DFT results

| compound | symmetry | functional | calculated direct band gap [eV] |
|---|---|---|---|
| rhombohedral LaH₂I | R3̄m, #166 | rev-vdW-DF2 | 2.596 |